[r²SCAN+rVV10] Ta_6 adsorbed on pristine β-Si₃N₄(0001), lowest heaped or upright form (remark: an atom lies within the surface; the surface is metastable, as it has a lower form): minimum intra-cluster Ta-Ta bond length = 2.41 angstrom, nearest-neighbor distance to a surface N atom = 2.00 angstrom, net Bader charge of the cluster = 4.30 e, m_s of the cluster (Hirshfeld, net) = 0.1 μB, adhesion energy of the cluster to the support, without cluster relaxation energy (positive = attractive) = 20.60 eV